Calculations on a sheet of BiTaS2Se2 with PBE yield a near-Fermi-level density of states (DOS, window half-width ≈ 0.2 eV) of 0.231 states/eV per atom.